Task: estimate the DFT-HSE06 result for Pd on the Zn site (PdZn) in ZnO (net magnetization 2 μB (q = +2), 3 μB (q = +1)) (remark: a lower electronic state was found; such values missed their lab check).
Answer: relaxation energy (charge +1, from the geometry of charge +2) 1.66 eV

Task: estimate the HISS result for H in an interstitial position (Hᵢ) in Si (spin magnetic moments of 1 and 0 μB in charge states 0 and -1, respectively, metastable in charge state 0) (remark: one charge is never the lowest (negative U)).
Answer: mass-weighted displacement ΔQ between the charge states (0/-1) 1.47 amu^½ Å and largest displacement of an atom between the charge states (0/-1) 0.25 Å

Q: What does ωB97M-V give for the gas-phase reaction Mo(OtBu)4 → Mo(OH)(OtBu)3 + Me2C=CH2 (remark: not checked against measurements; the functionals disagree widely; a ground state's spin is unsure; the program warned about an electronic state; the products need a change of spin)?
A: The activation enthalpy at 298 K (one step) is 230.8 kJ/mol, the Gibbs energy of activation at 298 K and 1 bar (one step) is 229 kJ/mol, the Gibbs energy of activation at 500 K and 1 bar (one step) is 227 kJ/mol, the Gibbs energy of activation at 700 K and 1 bar (one step) is 226 kJ/mol and the activation entropy at 298 K and 1 bar (one step) is 7 J/(mol K).

Q: What does ωB97M-V//ωB97X-D3(BJ) give for the product complex for the gas-phase ligand-exchange reaction PtF₆ + BH₃ → PtHF₅ + BH₂F (S = 1) (remark: not checked against measurements; strong spin-orbit coupling is left out)?
A: The enthalpy at 298 K relative to the separated reactants is -304.6 kJ/mol.

Q: What does DFT-r2SCAN give for polar orthorhombic (Pca21) Hf₀.₅Zr₀.₅O₂ with Gd on 6.25% of the cation sites and compensating vacancies on 1.56% of the O sites ((111) film with ε_xx = ε_yy = -1% in the film plane, one Hf₁₅Zr₁₅Gd₂O₆₃ SQS supercell, all polar units switched together via the tetragonal phase) (remark: the same calculation in r2SCAN+rVV10 missed its lab check; the tetragonal structure is distorted; real films switch at far lower fields)?
A: The intrinsic coercive field from the path's steepest slope (forward) is 10.6 MV/cm and the intrinsic coercive field from the path's steepest slope (backward) is 8.0 MV/cm.

Q: What does optB88-vdW//rev-vdW-DF2 give for CH(ads) on Mo(111) (periodic surface cell of 1.2 square nanometres)?
A: The mean formation energy per adsorbate (0.8 per nm², against CH4(g) and H2(g)) is 0.63 eV, the mean formation energy per adsorbate (3.3 per nm², against CH4(g) and H2(g)) is 0.43 eV and the mean formation energy per adsorbate (5.8 per nm², against CH4(g) and H2(g)) is 0.41 eV.

Q: What does transition-state theory on HSE06-D3(BJ)//r2SCAN+rVV10 give for the reaction C2H2(g) → C2H2* (addition to dangling bonds; one C atom bonds to the bare site) at a bare C atom on otherwise H-covered diamond(111) (a neighbouring C bears H, 0.88 nm² cell) (remark: r2SCAN+rVV10 missed its lab check on barriers)?
A: The log10 of the rate of crossing the barrier in s⁻¹ (from the gas at 1 Torr, per free site, 700 °C) is 2.5, the log10 of the rate of crossing the barrier in s⁻¹ (from the gas at 1 Torr, per free site, 900 °C) is 2.7 and the log10 of the rate of crossing the barrier in s⁻¹ (from the gas at 1 Torr, per free site, 1100 °C) is 2.9.

Task: estimate the DFT-PBEsol result for the band of the N-H stretch of NH bonded to two Si (the higher in wavenumber of 2 such; one mode per cell) at the reacting site after the step N-H* + Hf(OMe)4 → N-Hf(OMe)3* + MeOH on β-Si3N4(0001) with 6.0 NH2 and 6.0 NH per nm² (1.5 nm² cell) (remark: such values missed their lab check in r2SCAN+rVV10; the product may have lower forms).
Answer: harmonic wavenumber 3390 cm-1

Q: What does DFT-r2SCAN give for an O atom (bonded to 1 In, 2 Ga and 1 Zn; 2.85 Å from the defect) at interstitial H (charge -1; as a hydroxyl; nearest metals Ga at 2.4 Å, Zn at 2.5 Å, Zn at 2.5 Å, In at 2.6 Å and Ga at 2.8 Å) in amorphous In-Ga-Zn oxide (In:Ga:Zn = 1:2:1) (remark: not checked against measurements; a learned potential made the glass; metals trap two of the electrons, and in HSE06 such forms are almost never as stable as charge +1; without the cell's charged background, about 0.2 eV higher per unit of positive charge; with the core hole its sign may differ)?
A: The initial-state O 1s binding-energy shift (relative to its element's mean in the defect-free film) is 0.24 eV and the initial-state O 1s binding-energy shift (relative to the same atom without the defect) is 0.07 eV.

Q: What does r2SCAN-D4//ωB97X-D3(BJ) give for the gas-phase dissociative electron attachment e⁻ + MoOCl(OH) → MoCl(OH)⁻ + O (remark: not checked against measurements)?
A: The thermochemical threshold energy at 0 K is 5.36 eV.

Q: What does r2SCAN-D4//ωB97X-D3(BJ) give for the reaction of Zn(CH₃)₂ with SiH₄ to form Zn(SiH₃)(CH₃) and CH₄ in the gas phase (remark: not checked against measurements)?
A: The reaction enthalpy at 298 K is -39.9 kJ/mol.

Q: What does r2SCAN+rVV10 give for a C atom (in C6H19N2Si, which has no bond to the surface; bonded to 3 H and Si; C-Si 1.84 Å) of reacted SiMe2(NMe2)2 (turned into C6H19N2Si (with H from the slab, with no bond to the surface)) on (0001) surface of ruthenium with every fcc hollow occupied by one hydrogen atom (0.99 nm⁻² coverage) (remark: other products may be lower)?
A: The bond length C-H is 1.09 Å and the height above the adsorbate-free surface's top heavy atom is 3.9 Å.

Q: What does rev-vdW-DF2 give for the surface reaction AlH₂(Me-amd)(ads) → AlH₂(ads) + Me-amd(ads) on Al/Ni-terminated NiAl(110) (Me-amd: N,N'-dimethylacetamidinate) (remark: this method puts whole depositions too far uphill)?
A: The reaction energy (each species adsorbed separately) is 0.60 eV.

Q: What does r2SCAN+rVV10 give for the reaction [C5H9O2]* + Hf(NMe2)4 → NMe2* + [C5H9O2]Hf(NMe2)3* (Hf(NMe2)4 = tetrakis(dimethylamido)hafnium) at a full inhibitor layer of pivalic acid (bound by tBuCOOH → C5H9O2* + ½ H2; 3.4 per nm²) on bare Cu(111) surface (1.48 nm² periodic slab model) (remark: not checked against measurements)?
A: The reaction energy (from the separated reactants to the adsorbed products) is -0.29 eV.

Q: What does r2SCAN+rVV10 give for the reaction Ti(CH3)* + F* + Al(CH3)3(g) → Ti(CH3)2* + AlF(CH3)2(g) at a top Ti atom (originally bonded to 4 O and 2 F) on anatase TiO₂(101) covered with 10.3 F per nm² (in-plane supercell area: 1.16 nm2) (remark: not checked against measurements; a state may be metastable)?
A: The reaction energy of the ligand's uptake is 0.42 eV.

Task: estimate the DFT-HSE06 result for an added F atom (bonded to 1 Ga at 1.88 Å and 1 In at 2.27 Å with an angle of 128°; 2.6 Å into the amorphous InGaZnO4 from the interface) at an O vacancy with added F (charge +1; 2.6 Å into the amorphous InGaZnO4 from the interface) in a stack of HfO₂ on InGaZnO₄ (both amorphous) (remark: one small model of the interface; includes a wider rearrangement of the stack).
Answer: intrinsic-atomic-orbital (IAO) charge of F (ground state) -0.48 e

Q: What does rev-vdW-DF2 on r2SCAN+rVV10 geometries give for lone Ta atom on a substrate-free pristine GaSe single layer (remark: the same calculation in r2SCAN+rVV10 missed its lab check; the highest hop lies on one face, not in the crossing)?
A: The energy relative to the free atom (at the transition state for passing through) is -1.30 eV.

Task: estimate the rev-vdW-DF2 result for AlF(ads) on Ir(211) (periodic surface cell of 1.09 square nanometres).
Answer: work function (11.0 per nm²) 4.80 eV, mean Bader charge per adsorbate (11.0 per nm²) 1.32 e, work function (11.9 per nm²) 5.31 eV, mean Bader charge per adsorbate (11.9 per nm²) 1.30 e, work function (12.8 per nm²) 5.44 eV and mean Bader charge per adsorbate (12.8 per nm²) 1.30 e

Q: What does ωB97M-V/SMD//B3LYP-D4 give for the first intermediate in the aqueous cleavage of the Si-Si bond of SiH2(OH)-SiH3 (a cluster model of silicon) by F⁻ (3 further explicit waters, etchant at 1 mol/L, associative path; at this point: adduct)?
A: The Si-Si Wiberg bond order (bond to the leaving group) is 0.94, the intrinsic atomic orbital charge on the central Si is 0.91 e, the intrinsic atomic orbital charge on the leaving Si is 0.29 e and the Si-F Wiberg bond order (new bond) is 0.34.

Q: What does rev-vdW-DF2 give for the reaction CH3CH2CH2* → CH3CH2CH* + H* on Ni-terminated δ-Ni2Si(100) (axes b < a < c) (remark: this method missed its lab check)?
A: The activation barrier from the adsorbed reactant is 0.63 eV.

Q: What does HSE06 on r2SCAN geometries give for a Ga atom (bonded to 5 O; to 6 O without the defect; 1.98 Å from the defect) at an O vacancy (charge 0; the missing O was bonded to 4 Ga; nearest metals Ga at 1.4 Å, Ga at 2.0 Å, Ga at 2.1 Å, Ga at 2.2 Å and Ga at 3.4 Å) in amorphous Ga2O3 (remark: such values missed their lab check; a learned potential made the glass)?
A: The quadrupole coupling C_Q of ⁷¹Ga is -20.2 MHz.

Q: What does HSE06 ΔSCF on r2SCAN+rVV10 geometries give for a C atom (bonded to H and 2 C, and to Al of the surface) of intact adsorbed MgCp2 on bare AlN(10-10) (coverage 1.08 per nm²) (remark: its lab check passed, but had no case like this; partly dissociated, with a bond stretched by over 18%)?
A: The core-level C 1s binding energy (from the vacuum level of the adsorbate-free surface, calibrated to one measured line) is 289.67 eV.

Q: What does LAK on r2SCAN geometries give for an O atom (bonded to 2 In and 1 Zn; 3.30 Å from the defect) at an O vacancy (charge +2; the missing O was bonded to 1 In and 2 Zn; nearest metals Zn at 1.9 Å, Zn at 2.3 Å, In at 2.4 Å, Zn at 3.3 Å and In at 3.3 Å) in amorphous phase of InGaZnO₄ (270 K/ps quench) (remark: such values missed their lab check; a learned potential made the glass)?
A: The quadrupole coupling C_Q of ¹⁷O is 4.90 MHz.

Q: What does rev-vdW-DF2//r2SCAN+rVV10 give for the reaction C2H2(g) → C2H2* (addition to dangling bonds; one C atom bonds to each site) at two neighbouring atoms of a step's edge (bare Si and bare Si) on 4H-polytype SiC, (000-1) surface with bilayer steps, remaining dangling bonds terminated by H (2.62 nm² simulation cell) (remark: r2SCAN+rVV10 missed its lab check on barriers; a spin crossing wasn't calculated; a structure isn't fully relaxed; its electronic state is in doubt)?
A: The activation barrier (from an intermediate) is 0.09 eV, the transition-state energy (relative to the separated reactants) is -0.17 eV, the reverse barrier is 3.81 eV and the overall barrier (largest rise from any state to a later one) is 0.09 eV.